Computed values

Formula, Space group, System, Method, Remark, Result
ordered Al₀.₅Ga₀.₅N, Pmn2₁, 4 + 4 superlattice, PBE, -, conduction-band effective mass 0.23 m_e
anti-K2NiF4-type Ca₄As₂O, -, -, r²SCAN, -, directional harmonic mean hole mass ⟨1/mh*⟩⁻¹ 0.503 m_e
BiSbSe2Te, -, "sheet, two layers, turned 180°, Se over Se", PBEsol+D3(BJ), -, interlayer binding energy of the bilayer 0.372 J/m^2
CeLaTa2Se2, P4mm, -, PBE, -, average volume per atom 26 A^3/atom
GaInSSe, -, "sheet, two layers, turned 180°, S over Se", HSE06@PBE, doubtful, EA 3.7 eV
CaMgAsBr, Pmm2, -, PBEsol, -, conduction-band effective mass 0.19 m_e
Sn₂PdNiCu₂Ag₂, Pm, 2 + 2 superlattice, PBE, -, computed band gap 0.0 eV
GaScS₃, -, "sheet, two layers, turned 180°, S over a deeper S", PBE+D3(BJ), "doubtful: the k-mesh, or the interpolation on it, may be too coarse", WF 3.6 eV
Pt₂Ni₂GeSi₃, Pm, 2 + 2 superlattice, PBE, -, computed band gap 0.0 eV
PtPdGeSi, Pmc2₁, 1 + 1 superlattice, r²SCAN, -, DOS near EF (about ±0.4 eV) 0.241 states/eV per atom
zirconium disulfide (ZrS₂), -, sheet, LDA+SOC, doubtful: it includes the strain energy of another functional's geometry, formation energy -1.6 eV atom⁻¹
GeGaSbTe₄, -, sheet, rVV10, -, lattice parameter a 4.146 Å; mean nearest-neighbour (NN) spacing 2.904 Å; height difference Δz between the highest and lowest atoms 11.14 Å
Mg2Zn2S2SeTe, P1, 2 + 2 superlattice, PET-MAD-S 1.6 (machine-learned potential), -, Hill-averaged shear modulus GH 21.49 GPa; isotropic Young's modulus in the Voigt–Reuss–Hill (VRH) scheme 56.99 GPa; Poisson's ratio νH in the Hill approximation 0.326; isotropic aggregate VP 4.643 km/s; polycrystalline shear wave velocity 2.360 km/s; Debye temperature from elastic constants 272.2 K
CaLaPbSn5, Pmmm, 2 + 2 superlattice, PBEsol, -, DOS near EF (about ±0.4 eV) 0.471 states/eV per atom
Mg3In3SiGe, Pm, 1 + 1 superlattice, RPBE, -, DOS near EF (about ±0.4 eV) 0.375 states/eV per atom
Zn₄Se₂TeS, Pm, 1 + 1 superlattice, PBEsol, -, conduction-band effective mass 0.12 m_e
ordered Mg₀.₅Cd₀.₅Te, P4̄m2, -, PBEsol, -, directional harmonic mean hole mass ⟨1/mh*⟩⁻¹ 0.277 m_e
MoTiSe₂S₂, P6̄m2, 2 + 2 superlattice, PBE, -, DOS near EF (about ±0.4 eV) 0.270 states/eV per atom
Mg₃SSe₂, I4̄m2, -, PET-OMat-S (machine-learned potential), -, average volume per atom 26 A^3/atom
Hg₂CdZnS₄, Pm, 2 + 2 superlattice, PBEsol, doubtful: the gap is so narrow that the bands may be inverted, conduction-band effective mass 0.05 m_e
InGaAl2P4, P-4m2, 1 + 1 superlattice, revPBE, -, computed band gap 1.7 eV
Sb₂SeTe₂, -, "sheet, two layers, turned 180°, Se over Sb", HSE06, doubtful, EA 4.0 eV
Mo₂S₂TeSe, R3m, 2 + 2 superlattice, PBE+D3(BJ), -, Hill-averaged shear modulus GH 41.69 GPa; isotropic Young's modulus in the Voigt–Reuss–Hill (VRH) scheme 101.5 GPa; C11 194.7 GPa; C12 46.29 GPa; C13 18.57 GPa; C33 64.92 GPa
GeBi₂SeTe₃, -, "sheet, two layers, parallel, Se over Te", rVV10, -, interlayer binding energy of the bilayer 0.254 J/m^2